First-principles data

Q: What does r2SCAN meta-GGA give for monoclinic ZrHf₃N in Cm?
A: The minimum Hf–N interatomic distance is 2.19 Å, the minimum Zr–N interatomic distance is 2.25 Å and the minimum Hf–Zr interatomic distance is 3.16 Å.

Task: estimate the r2SCAN meta-GGA result for MgAg3Ga3 in R-3.
Answer: D(E_F) 0.22 per eV per atom

Q: What does r2SCAN meta-GGA give for monoclinic Sn₅Ga₂In₅ in C2/m?
A: The principal component of the electric field gradient at the gallium site is 2.38 ×10²¹ V/m², the Ga quadrupolar asymmetry parameter η_Q is 0.04, the magnitude of the Ga quadrupole coupling constant is 9.83 MHz and the highest ν_NQR(Ga) is 4.92 MHz.

Task: estimate the r2SCAN+rVV10 result for Ba6Ge2NH in P21/c.
Answer: minimum Ba–N interatomic distance 2.69 Å, minimum Ba–H interatomic distance 2.88 Å and minimum Ba–Ge interatomic distance 3.31 Å

Q: What does r2SCAN meta-GGA give for PtB in P-3m1?
A: The volume-specific absorption cross-section σ_abs/V of a small sphere in H₂O (400–700 nm) is 12 μm²/μm³ and the volume-specific absorption cross-section σ_abs/V of a small sphere in H₂O (700–1350 nm) is 4.0 μm²/μm³.

Q: What does r2SCAN+rVV10 give for monoclinic C₈H₆Cl₄CuN₄ in P2₁/c?
A: The DOS effective mass m_d* of the conduction band is 10 m₀, the CB effective density of states at 300 K is 8.4e+20 cm⁻³, the E(next same-spin CB) − E(lowest CB) is 0.00 eV, the m_h* is 5.6 m₀, the valence band DOS mass is 6.4 m₀ and the VB effective density of states at 300 K is 4.1e+20 cm⁻³.

Task: estimate the r2SCAN meta-GGA result for Ba4PdIn in P21/m.
Answer: heat of formation -0.39 eV per atom

Q: What does r2SCAN+rVV10 give for the 119Sn Mössbauer spectrum of Cs3SnSb3 in Cm?
A: The δ(Sn) relative to CaSnO₃ or SnO₂ is 2.39 mm/s, the tin quadrupole splitting Δ is 1.30 mm/s, the principal component of the electric field gradient at the tin site is -15.3 ×10²¹ V/m² and the Sn quadrupolar asymmetry parameter η_Q is 0.40.

Q: What does r2SCAN meta-GGA give for monoclinic Nd₄N₂Se₃ in C2/c?
A: The DOS effective mass m_d* of the conduction band is 1.7 m₀, the CB effective density of states at 300 K is 5.5e+19 cm⁻³, the energy separation to the next conduction band is 0.66 eV, the m_h* is 1.1 m₀, the valence band DOS mass is 2.3 m₀ and the VB effective density of states at 300 K is 8.6e+19 cm⁻³.

Q: What does r2SCAN+U shifted to the HSE06 gap give for rhombohedral NiRa₂Te₃O₁₂ in R3̄m?
A: The direct absorption edge (α = 1 μm⁻¹) is 3.64 eV, the calculated onset energy in excess of the band gap E_g is 0.82 eV, the direct absorption edge (α = 10 μm⁻¹) is 4.48 eV, the linear absorption coefficient (direct transitions, 589 nm) is 0.00 per μm and the ideal PCE at 0.5 μm absorber thickness (direct transitions only) is 1.4 %.

Q: What does r2SCAN meta-GGA give for L21 InZrAu₂?
A: The D(E_F) with spin-orbit interaction is 0.31 per eV per atom.

Q: What does r2SCAN meta-GGA give for rhombohedral Ga₂ZnIrSc₄ in R3̄m?
A: The average atomic basin volume of scandium from Bader analysis is 11.3 Å³, the average atomic basin volume of iridium from Bader analysis is 29.6 Å³, the average atomic basin volume of zinc from Bader analysis is 22.0 Å³ and the average atomic basin volume of gallium from Bader analysis is 23.5 Å³.

Task: estimate the r2SCAN meta-GGA result for ZrFeCoSi2 in I-4m2.
Answer: average interband ε₂ between 800 and 2500 nm 28

Task: estimate the r2SCAN meta-GGA result for tetragonal Fe₅Nb₂SiB₂ in P4/mbm.
Answer: minimum Fe–B interatomic distance 2.05 Å, minimum Fe–Si interatomic distance 2.40 Å and minimum Nb–B interatomic distance 2.45 Å

Q: What does r2SCAN+rVV10 give for monoclinic AgTl₃K₂Br₆ in C2/m?
A: The volume is 33.0 Å^3/atom.

Q: What does r2SCAN meta-GGA give for tetragonal GaLa₄ in P4̄2₁c?
A: The worst-axis ρ_0λ is 35.5 ×10⁻¹⁶ Ω m².